Calculations on a metal with a share of the trapped electrons at an O vacancy holding one H (charge -1; with two electrons trapped on metals) in Ga-Zn-O in the amorphous phase (Ga:Zn at. ratio 1:1) with r2SCAN ΔSCF (remark: not checked against measurements; a learned potential made the glass; some sites may ionize in a larger cell; some sites aren't minima in HSE06; some sites include a lasting rearrangement of the glass) yield a 1σ of the Zn 2p CLS (N = 23 sites with Zn as that atom) of 0.34 eV.